r2SCAN run on VMoIr10 (Imm2, orthorhombic) finished: mean distance from V to its 12 nearest neighbours = 2.716 Å